Computed values

monoclinic HfO2 (space group P21/c), Ti on Hf's site next to interstitial N, net spin 1 μB at charge 0 and 0 μB at charge -1 | HSE (remark: one charge is never the lowest (negative U); such barriers missed their lab check, and real ones can be far lower) | classical barrier for electron capture at charge state 0 (configuration-coordinate diagram): 0.51 eV | Marcus barrier for electron capture in charge state 0: 0.45 eV
alpha-Al2O3 (space group R-3c), interstitial Ta, net spin 0 μB at charge +3 and 1 μB at charge +2, in a metastable form at charge +2 | HSE (remark: one charge is never the lowest (negative U); it has rearranged away from the named sites; from an extrapolated curve; such barriers missed their lab check, and real ones can be far lower) | classical barrier for electron capture at charge state +3 (configuration-coordinate diagram): 0.58 eV
HfZrO4 (space group Pc), La on Zr's site next to a vacancy of O, on the O site with 1 Hf + 2 Zr neighbours at a mean 2.11 Å, net spin 1 μB at charge 0 and 0 μB at charge -1 | DD-r2SCAN (remark: such barriers missed their lab check, and real ones can be far lower) | classical barrier for electron capture at charge state 0 (configuration-coordinate diagram): 0.09 eV | Marcus barrier for electron capture in charge state 0: 0.07 eV
diamond cubic Si (space group Fd-3m), B on Si's site next to interstitial C, net spin 0 μB at charge +1 and 1 μB at charge 0 | DD-r2SCAN (remark: one vibration describes it poorly; the carrier changes its orbital on the way; such barriers missed their lab check, and real ones can be far lower) | Eb,p (classical, CC diagram, q = 0 before capture): 0.03 eV
monoclinic ZrO2 (space group P21/c), interstitial Zr, net spin 1 μB at charge +1 and 0 μB at charge 0 | HISS (remark: such barriers missed their lab check, and real ones can be far lower) | classical barrier for electron capture at charge state +1 (configuration-coordinate diagram): 0.01 eV | Marcus barrier for electron capture in charge state +1: 0.00 eV
3C-carborundum (space group F-43m), Fe-on-Si substitution, total magnetization (μB): 4 for q = 0, 5 for q = -1 | r²SCAN (remark: from an extrapolated curve; such barriers missed their lab check, and real ones can be far lower) | Eb,p (classical, CC diagram, q = -1 before capture): 0.50 eV
α-gallium mononitride, pair made of a Fe-on-Ga substitution and a vacant Ga site, total magnetization (μB): 5 for q = -1, 6 for q = -2 | r²SCAN (remark: may be a broken-symmetry spin state; the spin is unsure; a lower electronic state was found; from an extrapolated curve; such barriers missed their lab check, and real ones can be far lower) | Eb,p (classical, CC diagram, q = -2 before capture): 1.13 eV